Q: What does r2SCAN meta-GGA give for WFeB in P-62m?
A: The ωp is 2.37 eV, the vF,rms is 2.48 ×10⁵ m/s, the product of resistivity and mean free path is 23.0 ×10⁻¹⁶ Ω m², the min. plasma freq. is 1.77 eV, the largest intraband plasma frequency is 3.25 eV and the ρλ product along the best axis is 13.0 ×10⁻¹⁶ Ω m².

Task: estimate the r2SCAN+U+rVV10 result for Rb2CaNiCl6 in R-3m.
Answer: mean atomic volume 26.7 Å3/atom

Task: estimate the r2SCAN+rVV10 result for Y5SbTe4 in I4/mmm, tetragonal.
Answer: R at λ = 450 nm 23 %, R at λ = 550 nm 21 %, R at λ = 633 nm 24 % and R at λ = 650 nm 26 %

Q: What does r2SCAN+rVV10 give for Ga2Te5 in Cmc21?
A: The mh* (DOS) is 3.0 m0, the effective DOS Nv (T = 300 K) is 1.3e+20 cm⁻³ and the E(VB) − E(VB−1) is 0.00 eV.